Compound, System, Functional, Remark, C_Q(¹⁷O) [MHz]
amorphous InGaZnO4 generated with a cooling rate of 3 K/ps, "O atom (bonded to 1 In, 1 Ga and 1 Zn; 2.67 Å from the defect) at interstitial H (charge +1; as a hydroxyl; nearest metals Zn at 2.5 Å, Zn at 2.6 Å, In at 2.7 Å, Zn at 2.9 Å and Zn at 3.0 Å)", HSE06 on r2SCAN geometries, such values missed their lab check; a learned potential made the glass, 5.40